First-principles data

With HSE06 on r²SCAN geometries, we obtain for a hydroxyl's O at interstitial H (charge +1) in a-In-Ga-O (cation ratio In:Ga = 1:2) (remark: such values missed their lab check; a learned potential made the glass; some sites aren't minima in HSE06; some sites include a lasting rearrangement of the glass) a size of the quadrupole coupling C_Q of ¹⁷O (mean over the 10 sites where it's bonded to 1 In and 1 Ga) of 6.58 MHz and a size of the quadrupole coupling C_Q of ¹⁷O (mean over the 4 sites where it's bonded to 1 In and 2 Ga) of 5.46 MHz. Calculations on phosphorus replacing silicon in zircon (ZrSiO4) (total magnetic moment 1 μB for q = -2 and 0 μB for q = -3, metastable configuration at q = -2) with r²SCAN (remark: it has rearranged away from the named sites; one charge is never the lowest (negative U); such values missed their lab check) yield a relaxation energy (charge -2, from the geometry of charge -3) of 1.34 eV, a Huang Rhys factor (charge -2, from the geometry of charge -3) of 47, an effective phonon energy (charge -2, along the -2/-3 configuration coordinate) of 24 meV, a relaxation energy (charge -3, from the geometry of charge -2) of 1.47 eV, a Huang Rhys factor (charge -3, from the geometry of charge -2) of 36 and an effective phonon energy (charge -3, along the -2/-3 configuration coordinate) of 36 meV.